{"formula": "wurtzite aluminium nitride", "case": "Hᵢ-Hᵢ complex, charge -1, spin 1/2, about C3v symmetry, nucleus: Al with 4 N at 1.88 to 1.89 Å, 3.83 Å from the atom with the most spin, mean of 3 alike", "xc": "r2SCAN on HSE06 geometries", "remark": "this charge is never the stable one", "²⁷Al nuclear quadrupole coupling constant (NQCC) [MHz]": 0.60, "Voronoi spin population of the atom [electrons]": 0.003}
{"formula": "α-aluminum(III) oxide", "sg": "R3̄c", "case": "Hᵢ-C_Al complex, charge +1, spin 1/2, about C1 symmetry, nucleus: Al with 6 O at 1.82 to 2.22 Å, 3.23 Å from the atom with the most spin", "xc": "PBEsol on HSE06 geometries", "remark": "this charge is never the stable one", "²⁷Al nuclear quadrupole coupling constant (NQCC) [MHz]": 5.38, "Voronoi spin population of the atom [electrons]": 0.008}
{"formula": "monoclinic indium gallium zinc oxide (InGaZnO₄)", "sg": "P2/m", "case": "Va_In-Al_Zn complex, Ga and Zn ordered in rows, charge -1, spin 1/2, on the In site with 6 O at a mean 2.19 Å, about Cs symmetry, nucleus: Al with 4 O at 1.75 to 1.84 Å, part of the defect, 5.74 Å from the atom with the most spin", "xc": "PBEsol on HSE06 geometries", "²⁷Al nuclear quadrupole coupling constant (NQCC) [MHz]": -2.27, "Voronoi spin population of the atom [electrons]": 0.000}